Calculated properties

Fluorine substituting for oxygen neighboring titanium substituting for zirconium in monoclinic zirconia [P2₁/c] (charge -1, spin 1, on the O site with 3 Zr at a mean 2.09 Å, about C1 symmetry, nucleus: O with 3 Zr at 2.12 to 2.20 Å and 1 Ti at 2.24 Å, 2.24 Å from the atom with the most spin) was studied in PBEsol on HSE06 geometries, where its isotropic ¹⁷O hyperfine coupling a equals 2.57 MHz, its axial ¹⁷O hyperfine coupling b (A∥ = a + 2b) equals -1.06 MHz, its quadrupole coupling eQVzz/h of ¹⁷O equals -0.75 MHz and its net spin on the atom (in its Voronoi cell) equals 0.036 electrons.